{"formula": "ScSCl", "sg": "No. 59", "case": "two-dimensional (2D) nanosheet, 3L", "xc": "HSE06+D3", "cleavage energy E_cl [J/m²]": 0.19}
{"formula": "SrMg2F6 (11-20) surface", "sg": "No. 162", "case": "5.2 Å thick", "xc": "DFT-LDA", "EA [eV]": 2.12}
{"formula": "V2Ni3", "sg": "No. 63", "xc": "HSEsol", "calculated band gap [eV]": 0.00}
{"formula": "TaFeGe (10-10) surface", "sg": "No. 189", "case": "5.4 Å thick", "xc": "DFT (PBEsol)", "electronic density of states near the Fermi level (within about 0.2 eV) [states/eV per atom]": 0.786, "spin polarization near the Fermi level [%]": -20.71, "largest atomic spin magnetic moment [μB]": 2.184}